Computed values

transition-state theory on r²SCAN+rVV10 predicts that the reaction HfCp2Cl2 → Hf(C5H5)2Cl* + Cl* (HfCp2Cl2 = dichlorobis(cyclopentadienyl)hafnium) at a full inhibitor layer of butanethiol (bound by BuSH → C4H9* + S* + ½ H2; 2.7 per nm²), less one molecule per cell, on clean W(110) (1.48 nm² cell, gas at 10 Pa) (remark: not checked against measurements; the inhibitors move aside, over an unknown barrier; with estimated vibrations) has a lg(rf / s⁻¹) per site, reverse reaction excluded, T = 250 °C of 4.1.

transition-state theory on HSE06-D3(BJ)//r²SCAN+rVV10 predicts that the reaction O-H* + IiPr → O* and (IiPr·H)* (IiPr = 1,3-diisopropylimidazol-2-ylidene) on a-SiO2 with a surface OH coverage of 4.1 per nm² (1.45 nm² cell, gas at 10 Pa) (remark: r2SCAN+rVV10 missed its lab check on sticking probabilities; no saddle was found; one patch of a glass that a learned potential made; the reference surface relaxed to a lower form; the slab has a lower form) has a lg(rf / s⁻¹) per site, reverse reaction excluded, T = 250 °C of 4.3.